Simulation summary

According to B3LYP-D4/C-PCM, the intermediate in the aqueous cleavage of the Si-N bond of Si(OSiH3)2(OH)-NHSiH3 (a cluster model of silicon oxynitride) by acid hydrolysis with H3O⁺ (3 further explicit waters, etchant at 1 mol/L, associative path; at this point: adduct) has a Si–N_LG distance (LG: leaving group) of 1.954 Å.
At the HSE level, boron replacing silicon in beta-silicon nitride (N↑ − N↓ equivalent to 1 μB at q = 0 and 0 μB at q = -1) shows a trap level Et − Ev (0/−1) of 0.80 eV and a trap depth Ec − Et (0/−1) of 4.96 eV.
According to r2SCAN+rVV10, a free-standing (100) film of 6 cation layers cut from rutile (P42/mnm) SnO2 (at -2% biaxial strain, bare) (remark: the same calculation in HSE06 missed its lab check; the k-mesh can miss a band edge) has an E_vac − E_VBM(bulk) averaged over both surfaces of 8.51 eV.
At the ωB97M-V/SMD//B3LYP-D4 level, the aqueous-phase reaction [Al(OH)3(NH2)]⁻ + H2O2 → [Al(OH)3(OOH)]⁻ + NH3 (1 molar in pure water, molecules treated as undissociated, explicit solvent omitted) (remark: checked against only a few measurements) shows a reaction free energy at 25 °C of -69.7 kJ/mol and an electronic energy of reaction of -72.5 kJ/mol.
At the ωB97M-V//ωB97X-D3(BJ) level, gaseous Pd(allyl)F (name: (allyl)fluoropalladium) shows an E(cation, optimized) − E(cation, neutral geometry) of -0.34 eV and a ΔE for anion relaxation from the neutral equilibrium structure of -0.46 eV.
At the PBEsol + transition-state theory with r2SCAN vibrations level, atomic Os adsorbed on the Al-terminated (111) facet of OsAl (structure type CsCl) (lowest-energy termination, no surface reconstruction) (remark: the same calculation in r2SCAN missed its lab check on pure metals' adatoms; this ideal face wouldn't be stable in equilibrium) shows a log10 D of the defect itself, not weighted by its concentration, in cm²/s at 300 °C of -16.8.
At the scalar-relativistic r2SCAN level, an isolated Zn⁰–Hg⁰ atom pair (lowest-energy state found, with respect to the isolated atoms) (remark: not checked against measurements) shows a V(r = 1.4 Å) of 34.47 eV, a V(r = 1.5 Å) of 22.41 eV, a V(r = 1.6 Å) of 14.59 eV, a V(r = 1.8 Å) of 6.167 eV, a V(r = 2 Å) of 2.556 eV and a V(r = 2.2 Å) of 1.004 eV.
At the r2SCAN+rVV10 level, the reaction O-H* + Ru(tmm)(CO)3 → O-Ru(CO)3(tmm·H)* (Ru(tmm)(CO)3 = tricarbonyl(trimethylenemethane)ruthenium) at a full inhibitor layer of acetic acid (bound by AcOH + OH* → C2H3O2* + H2O; 3.4 per nm²) on amorphous WO3 with 4.1 OH per nm² (a model of tungsten's native oxide) (1.46 nm² cell) (remark: not checked against measurements; one patch of a glass that a learned potential made) shows an E(adsorbed products) − E(separated reactants) of 0.26 eV.
According to PBE0-D3(BJ)//ωB97X-D3(BJ), gaseous Ga(MeCp)Me2 (name: dimethyl(methylcyclopentadienyl)gallium) (remark: not checked against measurements) has an IE_v of 7.92 eV, an IE_ad of 7.32 eV, an electron affinity E(optimized neutral) − E(optimized anion) of 0.15 eV and a VDE (anion) of 1.17 eV.
At the PBEsol ΔSCF on r2SCAN+rVV10 geometries level, a C atom (bonded to 3 H and C; one of 2 alike) of intact adsorbed AlMe2(OiPr) on Ru(0001)-(2×2) with 0.25 ML of O in hcp sites (at a coverage of 0.99/nm²) (remark: its lab check passed, but had no case like this) shows a C 1s binding energy (referenced to the Fermi level, calibrated to one measured line) of 284.10 eV.
According to r2SCAN ΔSCF on r2SCAN+rVV10 geometries, an Al atom (bonded to 3 Cl, and to F of the surface) of intact adsorbed AlCl3 on amorphous Al2O3 with 7.2 F atoms/nm² (at a coverage of 0.90/nm²) (remark: its lab check passed, but had no case like this; one small patch, and a learned potential made the glass; the surface is metastable, as it has a lower form; its calibration, in a metal, may not carry over; a bond of the surface opens) has an Al 2p3/2 binding energy (referenced to the vacuum level of the adsorbate-free surface, calibrated to one measured line) of 81.73 eV.
At the GGA-PBEsol level, structurally amorphous W80P20 (generated by melt quenching) (remark: a learned potential made the glass) shows a shortest P–P distance of 2.39 Å, a closest P···W contact of 2.28 Å and a shortest W–W distance of 2.49 Å.
At the PBEsol ΔSCF on HSE06 geometries level, a Ga atom (bonded to 3 N at 1.98 to 2.01 Å; 0.0 Å from the defect's centre; 0.6 Å into the GaN from the interface at the Ga face (0001) of GaN) at a Ga dangling bond (backed by three N) (charge 0; spin moment 1 μB; 0.6 Å into the GaN from the interface at the Ga face (0001) of GaN) in a stack of SiO2/GaN system (polar GaN orientations) (remark: atoms' shifts narrowly missed their lab check; one small model of the interface) shows a contribution of initial-state effects to the gallium 2p XPS shift compared with the same atom without the defect of 0.33 eV and a Ga 2p chemical shift due to final-state effects, relative to the same atom in the defect-free system of -0.20 eV.
At the r²SCAN level, fcc Cu symmetric tilt Σ5 (210)/[001] GB with Ta solute (solute swapped for a Cu atom 2.6 Å from the plane of the boundary, one per 0.86 nm² of boundary area) (remark: this method missed its lab check) shows an E_seg vs. substitutional solute in bulk Cu (E_seg < 0: segregation favored) of -0.24 eV.
At the ωB97X-D3(BJ) level, the gas-phase protolysis WF6 + HN(CH3)2 → W(N(CH3)2)F5 + HF shows an activation entropy ΔS‡ at 298 K and 1 bar for the singlet pathway from isolated reactants of -162.0 J/(mol K) and a zero-point vibrational energy contribution to the enthalpy of activation from separated reactants along the singlet path of 1.1 kJ/mol.
At the r²SCAN level, Heusler Cu2ScAl (remark: not checked against measurements) shows an electron-phonon coupling constant λ of 0.304, a transport EPC constant λtr of 0.317 and a logarithmically averaged phonon energy ħω_log of 15.2 meV.
According to ωB97X-D3(BJ), gaseous ZnCl2(NHMe2) (name: dichloro(dimethylamine)zinc) has a Hirshfeld partial charge on zinc of 0.46 e, a Hirshfeld atomic charge of each Cl of -0.37 e and a Hirshfeld charge on the dimethylamine ligand of 0.26 e.
At the r2SCAN-D4//ωB97X-D3(BJ) level, gaseous ZnMe(SiCl3) (name: methyl(trichlorosilyl)zinc) (remark: not checked against measurements) shows an IE_v of 9.12 eV, an IE_ad of 8.65 eV, an electron affinity E(optimized neutral) − E(optimized anion) of 0.78 eV and a VDE (anion) of 1.73 eV.
At the ωB97M-V//ωB97X-D3(BJ) level, the gas-phase reaction e + RuClBr2 → RuBr2 + Cl⁺ + 2e (remark: not checked against measurements) shows a thermodynamic threshold energy at 0 K of 15.37 eV.
According to r2SCAN+rVV10, the etch step SF6(g) → F (on 1 Zr) + F (on 2 Zr) + SF4 (on 1 Zr), where the SF4 is held only through its F, with no bond from its S to the surface (SF6 breaking its S-F bond) on bare monoclinic ZrO2(-111) (1.33 nm² cell) (remark: not checked against measurements; the path was followed in a higher electronic state) has a reaction energy from the separated reactants to the product of -0.30 eV.
According to r2SCAN+rVV10, the etch step (*O)3Si(OH) + HF(g) + NH3(g) → (*O)2SiF(OH) + *OH + NH3(g) (HF breaking the Si-O back bond, with NH3 as the proton's relay) on α-cristobalite SiO2(101) with 4.9 single silanols per nm² (1.63 nm² cell) has a length of the newly formed Si-F bond in the product of 1.59 Å and a length of the newly formed O-H bond in the product of 0.96 Å.
At the scalar-relativistic r2SCAN level, an isolated Sr⁰–Ag⁰ atom pair (lowest-energy state found, with respect to the isolated atoms) (remark: not checked against measurements) shows a V(r = 0.7 Å) of 891.5 eV, a V(r = 0.8 Å) of 540.3 eV, a V(r = 0.9 Å) of 326.4 eV, a V(r = 1 Å) of 201.2 eV, a V(r = 1.1 Å) of 127.4 eV and a V(r = 1.2 Å) of 82.30 eV.
According to HSE06-D3(BJ)//r2SCAN+rVV10, the reaction O-H* + hexyne → O-(hexyne·H)* (hexyne = 3-hexyne) on Cu2O(100) with bridging OH at an areal density of 5.6/nm², standing in for copper's native oxide (surface cell area 1.43 nm²) (remark: r2SCAN+rVV10 missed its lab check on barriers; a lower path may exist) has an activation barrier from the adsorbed state of 1.98 eV and a ΔETS (vs. separated reactants) of 1.14 eV.
At the transition-state theory on rev-vdW-DF2//r2SCAN+rVV10 (no better than guessing on published processes) level, the initial uptake of PCl3 with no inhibitor on bare Si(100), with buckled dimers (p(2×2)) versus amorphous Si2N2O with 1.7 NH2, 3.4 OH and 3.4 NH per nm² (P_prec = 10 Pa) (remark: this method missed its lab check on sticking probabilities; first steps on ideal surfaces, not a film's selectivity; one patch of a glass that a learned potential made; the slab has a lower form; this approach missed its lab check on selectivity; uptake on Si2N2O may be too high; uptake on bare Si may be too high) shows a log10 R_uptake(bare Si) − log10 R_uptake(Si2N2O) at 400 °C of 8.7, a log10 R_uptake(bare Si) − log10 R_uptake(Si2N2O) at 500 °C of 8.2 and a log10 R_uptake(bare Si) − log10 R_uptake(Si2N2O) at 600 °C of 7.6.
At the r2SCAN+rVV10//rev-vdW-DF2 level, the reaction MoBr4(g) + 2 chd(g) → Mo(s) + 2 C6H6(g) + 4 HBr(g) (chd: 1,3-cyclohexadiene) (remark: this method missed its lab check, putting depositions too far uphill) shows an electronic energy change of the reaction, ΔE of 0.97 eV, a ΔG_rxn (200 °C, each gas at 1 bar) of -1.15 eV, a ΔG_rxn (300 °C, each gas at 1 bar) of -1.50 eV and a ΔG_rxn (400 °C, each gas at 1 bar) of -1.86 eV.
According to r2SCAN ΔSCF on r2SCAN+rVV10 geometries, an O atom (bonded to H and C, and to Al of the surface) of intact adsorbed EtOH on bare AlN(10-10) (coverage 1.08 per nm²) (remark: its lab check passed, but had no case like this; at best metastable, as a reacted form is lower) has an O 1s binding energy (referenced to the vacuum level of the adsorbate-free surface, calibrated to one measured line) of 539.66 eV.
According to B2GP-PLYP-D3(BJ)//ωB97X-D3(BJ), the gas-phase EI fragmentation POCl3 + e⁻ → [PCl3]⁺ + O + 2e⁻ (remark: not checked against measurements) has a thermodynamic threshold energy at 0 K of 14.88 eV.
At the ωB97M-V//ωB97X-D3(BJ) level, the gas-phase dissociative ionization e⁻ + Rh(thd)(CO) → Rh(thd)⁺ + CO + 2 e⁻ (thd: 2,2,6,6-tetramethyl-3,5-heptanedionato) (remark: not checked against measurements) shows a thermodynamic threshold energy at 0 K of 8.85 eV.
According to ωB97M-V//ωB97X-D3(BJ), gaseous Mo(NtBu)H⁻ (triplet, anion of: (tert-butylimido)hydridomolybdenum) (remark: a ground state's spin is unsure) has a change in electronic energy from triplet to quintet of 0.22 eV.
At the r2SCAN ΔSCF level, the nearest metal to an H on metal at interstitial H (charge -1) in amorphous multicomponent oxide with In, Ga and Zn cations in a mole ratio of 4:1:1 (remark: not checked against measurements; a learned potential made the glass; without the cell's charged background, about 0.2 eV higher per unit of positive charge; some sites aren't minima in HSE06; some sites include a lasting rearrangement of the glass; most sites probably have a lower form) shows an In 3d BE shift vs. the defect-free film's In mean (average of 11 In sites) of -0.10 eV, a lower end of the range of In 3d binding-energy shifts ΔEb at 11 In sites (zero at the In mean of the film without defects) of -0.42 eV, an In 3d core-level shift (CLS) from the mean In 3d BE of the defect-free film, maximum across the 11 sites that are In of 0.17 eV, an In 3d core-level binding energy shift relative to the In average in the defect-free film, averaged over the 5 sites bonded to 4 O and 1 H of -0.08 eV and an In 3d core-level binding energy shift relative to the In average in the defect-free film, averaged over the 6 sites bonded to 5 O and 1 H of -0.13 eV.
According to DD-PBE0 on HSE06 geometries, magnesium replacing titanium in rutile (titanium dioxide) (charge -1, spin 1/2, about Cs symmetry, nucleus: O with 3 Ti at 1.93 to 2.01 Å, 2.76 Å from the atom with the most spin, mean of 2 alike) (remark: this charge is never the stable one) has an isotropic hyperfine parameter a for ¹⁷O of -2.90 MHz, a ¹⁷O anisotropic HFCC A_aniso (A∥ = A_iso + 2A_aniso) of -4.10 MHz, an electric quadrupole interaction constant eQV_zz/h of O-17 of 1.53 MHz and a ∫(ρ↑ − ρ↓) dV over the atom's Voronoi cell of 0.022 electrons.
According to DFT-LDA, Sc-doped wurtzite GaN (50% of cations replaced), dopants in full columns along [0001] (single-domain configuration, supercell of Ga24Sc24N48, σij = 0 for all components) (remark: not checked against measurements) has a stress-form piezoelectric constant (e33) of 2.54 C/m2, a stress-form piezoelectric constant (e31) of -0.64 C/m2, a stress-form piezoelectric constant (e15) of -0.23 C/m2 and an e31,f piezoelectric coefficient of a substrate-clamped film of -2.68 C/m2.